| crystal | space group | functional | formation energy [eV/atom] | experimental value |
|---|---|---|---|---|
| Hf₂PbO₆ | P4₂/mnm | r²SCAN | -2.80 | - |
| CuCeNTe | P4/nmm | r²SCAN | -1.15 | - |
| HfH | P6₃/mmc | r²SCAN | -0.21 | - |
| PbS₂O₃ | P1̄ | PBE | -1.04 | PbS2O3 (Pbca): formation enthalpy = -150.1 kcal/mol (298 K) |
| CuHgGaI6 | C2 | r2SCAN+rVV10 | -0.38 | - |
| CrN₂H₆F₃ | C2/m | r2SCAN+rVV10 | -1.37 | - |
| ThGeOS₂ | P4/nmm | r2SCAN+rVV10 | -2.06 | - |
| SnSrTe₂ | P2₁2₁2₁ | PBE | -1.00 | - |
| LaBO₃ | Pnma | PBE | -3.02 | - |
| MoFe₂O₆ | C2 | r2SCAN+U | -1.67 | - |
| Ta3CAs | Cmcm | PBE | -0.50 | - |
| BOF | P3m1 | r2SCAN+D4 | -2.62 | B3O3F3 (phase not stated): formation enthalpy = -2454 kJ/mol (298.15 K, solution calorimetry) |